{"compound": "BaTiO3 (perovskite, 8 f.u. cell, 1 Y in place of Ba, 1 Al in place of Ti)", "system": "single SQS realization, lattice and atoms fully relaxed at zero pressure, Cm, axes apc ≤ bpc ≤ cpc", "method": "LDA", "remark": "not checked against measurements; the cell is polar, so this may be a frozen ferroelectric's response; includes local shifts around the defects", "ionic polarization from formal charges [μC/cm²]": 18.3}
{"compound": "Cd-substituted perovskite SrZrO3 (1 Cd on Sr sites per 8 formula units)", "system": "σ = 0, Pm, pseudocubic axes sorted a ≤ b ≤ c", "method": "PBEsol", "remark": "not checked against measurements; the cell is polar, so this may be a frozen ferroelectric's response; includes local shifts around the defects", "ionic polarization from formal charges [μC/cm²]": 2.8}